Simulation summary

1. W substituting for Si at the (011) twin boundary in MnP-type NiSi, substituting for Si 1.5 Å from the boundary plane, one solute atom per 0.66 nm²: r²SCAN (remark: not checked against measurements) segregation energy from a substitutional site in bulk NiSi (negative if bound) 0.00 eV